DFT results

When In₁₃P₁₁S₃ [P3, trigonal] is calculated with the study of doping limits (r2SCAN+rVV10, against HSE06's band edges), the p-type doping limit above the valence-band top is 1.37 eV and the n-type doping limit below the conduction-band bottom is -0.19 eV.